DFT results

interstitial carbon near the 4H-SiC(11-20)/SiO2 interface, 0.7 Å into the amorphous SiO2 from interface 2, bonded to 1 C + 1 O at charge +2, bonded to 1 C + 1 O + 1 Si at charge -2 by HSE (remark: one site in one model) => net spin moment (charge state -1) 1 μB, length of the C atom's shortest bond, to O (charge state -1) 1.339 Å, intrinsic atomic orbital (IAO) charge of the C atom (charge state -1) -0.14 e, largest Hirshfeld spin of one atom, on C (charge state -1) 0.47 μB